CdMnS₂ (space group R3m) by DFT (LDA) (remark: not the ground state) => magnetic moment 1.2 μB/atom
HfFe₃ (space group R-3m) by DFT (LDA) => magnetic moment 1.4 μB/atom
Ca₂TiCrO₆ (space group P4/mmm), at 8 gigapascals by DFT (PBE) => magnetic moment 0.2 μB/atom
AuBe5-type ZrNi₅ (space group F-43m), biaxially strained by -1.2% in the (111) plane by DFT (PBE) (remark: doubtful) => magnetic moment 0.1 μB/atom
Sr₂Mn₂O₅ (space group Pbam), (010) biaxial strain, ε∥ = +1.5%, ε⊥ = 0 by PBE+U (remark: not the ground state) => magnetic moment 0.9 μB/atom
Co₂In₂O₅ (space group P6₃/mmc) by PBE+U => magnetic moment 0.0 μB/atom
dichromium nitride (space group P-31m), with the lattice vectors of Ta₂N by DFT (LDA) => magnetic moment 0.2 μB/atom
bcc Fe (space group Im-3m) by rev-vdW-DF2 => magnetic moment 2.1 μB/atom [measured: saturation moment per atom 2.22 μB (bulk)]
Pd₂Ni₃ (space group R-3m) by DFT (PBEsol) => magnetic moment 0.6 μB/atom
MnVP₂ (space group P-3m1) by DFT (r2SCAN) => magnetic moment 0.5 μB/atom
K₂Mn₂O₃ (space group P2₁/c) by DFT (PBE) => magnetic moment 1.4 μB/atom
VSn₂S₃Se₃ (space group P3m1) by DFT (PBEsol) => magnetic moment 0.1 μB/atom
ReCrO₄ (space group C2/m) by DFT (r2SCAN) => magnetic moment 0.5 μB/atom
FeBiBr (space group Pmn21) by DFT (r2SCAN) => magnetic moment 0.8 μB/atom
CoPd₂Pt (space group P2/m) by DFT (r2SCAN) => magnetic moment 0.7 μB/atom
strontium copper tungstate (space group Fm-3m) by DFT (PBE) => magnetic moment 0.1 μB/atom
MnLa2Se2Te2, sheet by vdW-DF2 => magnetic moment 0.7 μB/atom
Fe₄Co₃Ni (space group Cmmm), -1.5% strain applied along the [010] axis by DFT (PBEsol) => magnetic moment 2.1 μB/atom
Mg₆MnZnO₈ (space group P4/mmm) by DFT (r2SCAN) => magnetic moment 0.3 μB/atom
Ti₂OTeCl₂ (space group Pmm2), with the lattice vectors of Cr₂OTeCl₂ by rev-vdW-DF2 => magnetic moment 0.2 μB/atom
Na₂CoGaF₇ (space group Imma) by PBE+U => magnetic moment 0.3 μB/atom
NaLiMn4S8 (space group F-43m), at 10 GPa by DFT (PBEsol) => magnetic moment 0.7 μB/atom
Co₇Cu (space group C2/m) by vdW-DF-C09 => magnetic moment 1.4 μB/atom
MnP-type iron arsenide, biaxially strained by -0.75% in the (100) plane by LAK => magnetic moment 0.0 μB/atom